{"formula": "unpassivated Mo(110) surface", "case": "reaction CoCp(CO)2 → Co(C5H5)(CO)* + CO* (dissociative adsorption), surface cell area 1.12 nm²", "xc": "r²SCAN+rVV10", "R(Co-C) in the transition-state geometry, bond broken [angstrom]": 2.31, "lower bound on the size of the imaginary frequency along the reaction coordinate at the TS [cm^-1]": 137}